Simulation summary

Measurements on Cu2Te (Fm-3m) find a = 6.11 Å (anti-CaF2 type). Measurements on Cu2Te (hexagonal, P6/mmm) find a density of 7.27 g/cm³. According to PBE, Cu2Te [Fm-3m] has a lattice constant a of 6.177 Å, a density of 7.178 g/cm³, an average nearest-neighbor distance ⟨dNN⟩ of 2.675 Å and a shortest Cu nearest-neighbor distance of 2.675 Å.
Experimentally, AgScSe2 (orthorhombic, AgErSe2 type, P212121) has a density of 5.33 g/cm³ (X-ray density). At the PBE level, tetragonal AgScSe2 [I4_1/amd] shows a lattice constant a of 5.482 Å, a cell length c of 12.09 Å, a density of 5.684 g/cm³, an average nearest-neighbor distance ⟨dNN⟩ of 2.717 Å, a min. Sc–1NN distance of 2.702 Å and a longest Sc–X distance (X = first-shell neighbor) of 2.759 Å.
According to r²SCAN, orthorhombic Cd3TeS2 [Cmc2_1] (+2.4% axial strain in the [100] direction) has a lattice constant a of 13.28 Å, a b-axis length of 7.368 Å, a cell length c of 7.001 Å, a density of 5.129 g/cm³, an average nearest-neighbor distance ⟨dNN⟩ of 2.607 Å and a min. Te–1NN distance of 2.832 Å.
At the PBEsol level, SnSi5 [Imm2] (-2% biaxial strain in the (001) plane) shows a lattice constant a of 3.885 Å, a b-axis length of 11.65 Å, a cell length c of 5.718 Å, a density of 3.324 g/cm³, an average nearest-neighbor distance ⟨dNN⟩ of 2.368 Å and a min. Sn–1NN distance of 2.536 Å.
At the PBEsol level, rhombohedral ordered ZnSn0.5Ge0.5O3 [R3] shows a lattice constant a of 5.153 Å, a cell length c of 13.57 Å, a density of 6.673 g/cm³ and an average nearest-neighbor distance ⟨dNN⟩ of 1.942 Å.
According to PBE+U, monoclinic CdMnSiO5 [C2/c] has a lattice constant a of 6.650 Å, a b-axis length of 8.579 Å, a cell length c of 7.071 Å and a β (conventional cell) of 115.4 °.
According to PBEsol, AgInSTe [I212121] (-2.25% uniaxial strain along [010]) has a lattice constant a of 6.081 Å, a b-axis length of 6.053 Å, a cell length c of 12.16 Å, a density of 5.676 g/cm³, an average nearest-neighbor distance ⟨dNN⟩ of 2.575 Å and a min. Ag–1NN distance of 2.510 Å.
At the PBEsol level, orthorhombic GeSc2SeTe3 [Imm2] (+3% axial strain in the [001] direction) shows a lattice constant a of 5.677 Å, a b-axis length of 5.716 Å, a cell length c of 11.80 Å, a density of 5.415 g/cm³, an average nearest-neighbor distance ⟨dNN⟩ of 2.785 Å and a min. Se–1NN distance of 2.683 Å.
According to r²SCAN, monoclinic HfTaNb2N4 [P2/m] (P = 5 GPa) has a lattice constant a of 5.398 Å, a b-axis length of 3.123 Å, a cell length c of 5.412 Å, a density of 11.61 g/cm³, an average nearest-neighbor distance ⟨dNN⟩ of 2.189 Å and a min. Hf–1NN distance of 2.186 Å.
According to PBE, rhombohedral ordered Sc0.75In0.25N [R-3m] has a lattice constant a of 3.234 Å, a cell length c of 31.39 Å, a density of 5.354 g/cm³, an average nearest-neighbor distance ⟨dNN⟩ of 2.266 Å, a min. In–1NN distance of 2.327 Å and a longest In–X distance (X = first-shell neighbor) of 2.327 Å.
At the PBE level, tetragonal ordered HfGe0.5Si0.5O4 [I-4] shows a lattice constant a of 4.815 Å, a cell length c of 10.58 Å, a density of 7.933 g/cm³ and an average nearest-neighbor distance ⟨dNN⟩ of 1.793 Å.
According to rev-vdW-DF2, BePbSTe [R3m] (-2.4% uniaxial strain along [11-20]) has a lattice constant a of 3.442 Å, a cell length c of 27.55 Å, a density of 6.773 g/cm³, an average nearest-neighbor distance ⟨dNN⟩ of 2.366 Å, a min. Pb–1NN distance of 2.816 Å and a longest Pb–X distance (X = first-shell neighbor) of 2.816 Å.